Simulation summary

conversion of adsorbed MoO<sub>2</sub>Br<sub>2</sub> and adsorbed silicon into adsorbed MoO<sub>2</sub>Br and adsorbed SiBr on Mo(110) by r2SCAN+rVV10//rev-vdW-DF2 (remark: this method puts whole depositions too far uphill) -> reaction energy (each species adsorbed separately) 0.85 eV
the reaction Ru(C6H6)(tmm)* → Ru(C6H6)* + tmm* on Ru(0001), tmm: trimethylenemethane by r2SCAN+rVV10//rev-vdW-DF2 (remark: this method puts whole depositions too far uphill) -> reaction energy (each species adsorbed separately) -2.92 eV
clean InN(11-20), reaction Ge (adatom) + In (top layer) → Ge (top layer) + In (adatom) (an adatom's exchange into the top layer), 1.40 nm² cell by RPBE//r2SCAN+rVV10 (remark: not checked against measurements) -> reaction energy -1.31 eV
(0001) facet of hexagonal La<sub>2</sub>O<sub>3</sub> bearing 10.0 hydroxyl (OH) groups per square nanometer, reaction aniline → NHPh* + H* (by N-H scission), 1.20 nm² cell by r2SCAN+rVV10 (remark: not checked against measurements; the product is barely a minimum; the slab has a lower form; the surface has many forms, and lower ones may exist) -> reaction energy (from the separated reactants to the adsorbed products) -0.76 eV